LiCrPBr (P3m1), Se at the Br position, substitution level 1/9 / GGA-PBEsol / net μ_spin per cell 26 μB / highest spin magnetic moment among all atomic sites 2.904 μB
Cd2ZnS3 (Imm2), P at the S position (next to 2 Cd and 2 Zn), substitution level 1/15 / GGA-PBE (remark: doubtful) / net μ_spin per cell 0.171 μB / highest spin magnetic moment among all atomic sites 0.039 μB
GaSc5N6 (P-3m1), C substituting for N (site 3 of 3), 16.7% C / HSE (remark: doubtful) / net μ_spin per cell 0.200 μB / highest spin magnetic moment among all atomic sites 0.094 μB
Mo3S5Se (Cm), Cl at the S position (site 3 of 5), Cl doping level: 20% / PBE+D3(BJ) (remark: doubtful) / net μ_spin per cell 0.265 μB / highest spin magnetic moment among all atomic sites 0.192 μB
layered Li2MnO3 (C2/m), F at the O position (site 2 of 2), substitution level 1/18 / PBEsol+U / net μ_spin per cell 1 μB / highest spin magnetic moment among all atomic sites 3.588 μB
ordered GaSb0.25As0.75 (P-43m), neutral Sb-site vacancy, cell size N_atoms = 32 / WC (remark: doubtful) / net μ_spin per cell 0.242 μB / highest spin magnetic moment among all atomic sites 0.028 μB
ordered Ba0.5Sr0.5TiO3 (P4mm), neutral Ba-site vacancy, cell size N_atoms = 40 / GGA-PBE (remark: doubtful: the moment doesn't fit the electron count, so bands are partly filled on this k-mesh) / net μ_spin per cell 0.743 μB / highest spin magnetic moment among all atomic sites 0.050 μB
InHF2 (P4/mmm), O at the F position, O doping level: 25% / PBE+D2 / net μ_spin per cell 0.991 μB / highest spin magnetic moment among all atomic sites 0.779 μB
chromium(III) sulfide (Cr2S3) (R-3), neutral Cr-site vacancy (site 3 of 3), cell size N_atoms = 30 / SCAN (remark: doubtful: the moment doesn't fit the electron count, so bands are partly filled on this k-mesh) / net μ_spin per cell 1.87 μB / highest spin magnetic moment among all atomic sites 2.738 μB
wurtzite CdSe (P63mc), P substituting for Se, 1 in 18 / GGA-PBEsol (remark: doubtful) / net μ_spin per cell 0.198 μB / highest spin magnetic moment among all atomic sites 0.034 μB
GaNO4 (I-4), Ge at the Ga position, substitution level 1/4 / GGA-PBEsol / net μ_spin per cell 1 μB / highest spin magnetic moment among all atomic sites 0.383 μB
ordered InSe0.5S0.5, As at the Se position in a sheet, substitution level 1/8 / WC / net μ_spin per cell 0.999 μB / highest spin magnetic moment among all atomic sites 0.393 μB
Mg4TiSiO8 (P3m1), F at the O position (site 1 of 4), F doping level: 12.5% / PBEsol+U / net μ_spin per cell 1 μB / highest spin magnetic moment among all atomic sites 0.938 μB
lead oxalate (PbC2O4) (P-1), N at the C position (site 1 of 2), substitution level 1/8 / r2SCAN+rVV10 / net μ_spin per cell 1 μB / highest spin magnetic moment among all atomic sites 0.302 μB
Ge2SiN4 (Pm), neutral Ge vacancy (site 1 of 4), 42-atom cell / GGA-PBEsol / net μ_spin per cell 3.995 μB / highest spin magnetic moment among all atomic sites 0.647 μB
ordered Ge1.5Si1.5N4 (P-6), Sb at the Ge position, substitution level 1/6 / HSE (remark: doubtful) / net μ_spin per cell 0.000 μB / highest spin magnetic moment among all atomic sites 0.000 μB
NaLaOSe (R3m), neutral Na-site vacancy, cell size N_atoms = 28 / GGA-PBE (remark: doubtful: the moment doesn't fit the electron count, so bands are partly filled on this k-mesh) / net μ_spin per cell 0.556 μB / highest spin magnetic moment among all atomic sites 0.076 μB
AsFe2SbO6 (R3m), neutral Fe vacancy (6-fold site), 30-atom cell / GGA-PBE (remark: doubtful: the moment doesn't fit the electron count, so bands are partly filled on this k-mesh) / net μ_spin per cell 1.776 μB / highest spin magnetic moment among all atomic sites 3.734 μB
cobalt blue (CoAl2O4), neutral Co antisite on the Al site, cell size N_atoms = 28 / r2SCAN+rVV10 (remark: doubtful: the moment doesn't fit the electron count, so bands are partly filled on this k-mesh) / net μ_spin per cell 1.638 μB / highest spin magnetic moment among all atomic sites 2.646 μB
β-silicon nitride, neutral N-site vacancy (site 1 of 2), cell size N_atoms = 28 / GGA-PBEsol / net μ_spin per cell 0.999 μB / highest spin magnetic moment among all atomic sites 0.101 μB
GeBi2Te4, neutral Te antisite on the Bi site in a sheet, supercell of 28 atoms at an in-plane biaxial strain of +1% / GGA-PBEsol (remark: doubtful: the moment doesn't fit the electron count, so bands are partly filled on this k-mesh) / net μ_spin per cell 0.556 μB / highest spin magnetic moment among all atomic sites 0.134 μB
Ti2ZrS6 (P-3m1), Bi at the Zr position, substitution level 1/4 / PBE+D3(BJ) (remark: doubtful) / net μ_spin per cell 0.394 μB / highest spin magnetic moment among all atomic sites 0.040 μB
InAl2N3 (Cm), neutral N-site vacancy (site 5 of 6), cell size N_atoms = 36 / GGA-PBEsol (remark: doubtful) / net μ_spin per cell 0.004 μB / highest spin magnetic moment among all atomic sites 0.000 μB
BaAl2TiO6 (R-3), Ni substituting for Al, 1 in 8 / PW91 / net μ_spin per cell 1 μB / highest spin magnetic moment among all atomic sites 0.740 μB
Si3Ge2Sn (P3m1), neutral H interstitial, under +1% of biaxial strain in the (0001) plane (on the ordered crystal's own axes), 24-atom cell / HSE (remark: doubtful) / net μ_spin per cell 0.499 μB / highest spin magnetic moment among all atomic sites 0.045 μB
Mg3Zn4O7 (R3m), neutral Zn-site vacancy (site 1 of 4), cell size N_atoms = 42 / GGA-PBEsol / net μ_spin per cell 1.982 μB / highest spin magnetic moment among all atomic sites 0.333 μB
BaMn2Sb2 (I4/mmm), K substituting for Ba, 1 in 5 / GGA-PBE (remark: doubtful) / net μ_spin per cell 0.001 μB / highest spin magnetic moment among all atomic sites 3.590 μB
ordered Ge0.8Si0.2 (I-4m2), Mn at the Si position, substitution level 1/6 / r2SCAN+rVV10 / net μ_spin per cell 3 μB / highest spin magnetic moment among all atomic sites 3.626 μB
W3MoO12 (P4mm), neutral W vacancy (site 2 of 3), 32-atom cell / revPBE / net μ_spin per cell 1.907 μB / highest spin magnetic moment among all atomic sites 0.312 μB
rutile titanium dioxide (P4_2/mnm), F at the O position, substitution level 1/16 / GGA-PBE (remark: doubtful) / net μ_spin per cell 0.000 μB / highest spin magnetic moment among all atomic sites 0.000 μB
NaMgBO3 (C2/c), Ge at the B position, Ge doping level: 25% / r²SCAN / net μ_spin per cell 1.003 μB / highest spin magnetic moment among all atomic sites 0.261 μB
MnAlO3 (P-1), F at the O position (site 2 of 3), substitution level 1/18 / GGA-PBE / net μ_spin per cell 1 μB / highest spin magnetic moment among all atomic sites 3.788 μB